DFT results

Compound & System & Method & Remark & Zr–V pair migration energy along [$\bar{1}$01] (Ir sites) [eV] & Zr–V pair migration energy along [1$\bar{2}$1] (Ir sites) [eV] \\
\hline
in-plane Zr diffusion at the Ir(111)/TiN(111) coincidence interface (Ti-terminated TiN) & 16:13 heterointerface supercell, azimuthal angle 13.9°, misfit strain of 0.8% and 0.8% accommodated in TiN & DFT-PBEsol & the same calculation in r2SCAN missed its lab check; an idealized interface; metastable, as the host can rebuild around the defect & 2.80 & 2.80 \\